With r²SCAN+U, we obtain for Bi2CoSnO6 [No. 14] a mean onsite force constant of the bismuth atoms of 175 N/m, a mean onsite force constant of the cobalt atoms of 139 N/m, a mean onsite force constant of the tin atoms of 394 N/m and a mean onsite force constant of the oxygen atoms of 146 N/m.